r²SCAN run on tetragonal indium aluminum arsenide (In₂AlAs₃) (I4̄m2) finished: lattice parameter along the a axis = 4.213 angstrom, length of lattice vector c = 17.89 angstrom, crystallographic density Dx = 5.036 g/cm³, mean nearest-neighbour distance = 2.556 angstrom, shortest interatomic distance = 2.489 angstrom
PET-MAD-S 1.6+D3(BJ) (machine-learned potential) run on hexagonal diamond (carbon), (101̄1) slab, 4.8 Å film, hydrogen-capped finished: surface energy referenced to the bulk and molecular H₂ = -0.704 J/m^2
r²SCAN run on trigonal silver lead oxide (Ag₅Pb₂O₆) (P3̄1m), Bi incorporated on the Pb sublattice (Bi_Pb), 1 in 4 finished: lattice parameter along the a axis = 5.997 angstrom, length of lattice vector c = 6.426 angstrom, average nearest-neighbor distance at the 6-coordinate dopant site = 2.328 angstrom, volumetric strain based on volume per atom = 1.025 %
PET-MAD-S 1.6 (machine-learned potential) run on rhombohedral ordered CdSe₀.₂₅Te₀.₇₅ (112̄0) (R3m), 9.2 Å film finished: specific surface energy = 0.27 J/m^2
PBEsol+D3(BJ) run on monoclinic BiSb₃SeTe₅ (Cm), freestanding sheet, 2 layers finished: ionization energy = 4.67 eV
GGA-PBEsol run on orthorhombic magnesium hafnium oxide (MgHf₂O₅) (Cmcm), (0 0 1) slab, 15.5 Å film finished: mean nearest-neighbour distance = 1.972 angstrom, film thickness measured between the outermost atomic centers = 14.48 angstrom, shortest interatomic distance = 1.832 angstrom
GGA-PBE run on monoclinic B₃Al₂As₅ (C2) finished: calculated band gap = 0.99 eV
RPBE run on NiAl, (110) film, about 10 Å thick, with Fe for the outermost Al finished: electronic DOS in a window of about ±0.2 eV centered on the Fermi energy = 0.721 states/eV per atom, spin polarization P close to the Fermi level = -37.15 %, highest spin magnetic moment among all atomic sites = 3.098 μ_B
SevenNet-0+D3(BJ) (machine-learned potential) run on tetragonal LaOCl (P4/nmm), S substituting for Cl, 1 in 8 finished: substitutional energy = 2.74 eV
WC run on tetragonal ZrCuSiAs (1 0 0) (P4/nmm), 7.3 Å film finished: work function φ = 4.57 eV
GGA-PBE run on trigonal intermetallic RuIrCo (P3m1) finished: magnetization M = 0.45 μ_B/atom
HSE run on rhombohedral ordered Si₀.₅Ge₀.₂₅Sn₀.₂₅ (R3m) finished: calculated band gap = 0.57 eV